{"compound": "orthorhombic Sr4Fe4O11", "space_group": "Cmmm", "method": "HSE06", "calculated least direct gap [eV]": 1.87}
{"compound": "Co2AlO4", "space_group": "Imma", "method": "HSE06", "calculated least direct gap [eV]": 3.24}
{"compound": "cubic ordered GaSb0.25As0.75", "space_group": "P-43m", "method": "GW (G₀W₀@r2SCAN)", "calculated least direct gap [eV]": 0.90, "quasiparticle weight at valence top": 0.76, "quasiparticle weight at conduction bottom": 0.77, "calculated band gap with spin-orbit coupling [eV]": 0.76, "calculated least direct gap with spin-orbit coupling [eV]": 0.76, "experiment": "GaSb0.25As0.75 (alloy, F-43m): band gap 1.08 eV (film, 300 K, photoemission)"}
{"compound": "tetragonal MgBeSi2P4", "space_group": "I-4", "method": "HSE06", "calculated least direct gap [eV]": 1.97, "calculated band gap with spin-orbit coupling [eV]": 1.96}
{"compound": "triclinic C20H20N2NiO10", "space_group": "P-1", "method": "HSE06", "calculated least direct gap [eV]": 3.66}
{"compound": "Ba2InPaO6", "space_group": "Fm-3m", "method": "HSE06", "calculated least direct gap [eV]": 5.23, "calculated band gap with spin-orbit coupling [eV]": 4.89, "calculated least direct gap with spin-orbit coupling [eV]": 4.89}
{"compound": "orthorhombic TlAgPaTe3", "space_group": "Cmcm", "method": "HSE06", "calculated least direct gap [eV]": 1.97}
{"compound": "rhombohedral C8H24F6N2Tc", "space_group": "R-3", "method": "HSE06", "calculated least direct gap [eV]": 5.90}